Simulation summary

We ran r2SCAN meta-GGA on Mn5P2Te2 (No. 164) and found that its magnetic moment is 0.0 μB/atom. We ran r2SCAN meta-GGA on Cu3AlO6 (No. 146) (remark: the magnetic order is undecided) and found that its magnetic moment is 0.2 μB/atom. We ran r2SCAN meta-GGA on GdBiO3 (R-3) and found that its magnetic moment is 0.0 μB/atom. When CoNiPd4Si3 (No. 38) is calculated with GGA-PBEsol (remark: the magnetic order is undecided), the magnetic moment is 0.1 μB/atom.